DFT results

With r2SCAN with HSE06 band edges, we obtain for TiB2 on InGaP2(001) (remark: this method failed a lab check: a barrier's change between two contacts on one III–V crystal; this method failed a lab check: a barrier's change between two nitrides or other such compounds on Si or Ge) an E$_{c}$ − E$_{F}$ at the interface of 0.73 eV and an E$_{F}$ − E$_{v}$ at the interface of 1.00 eV.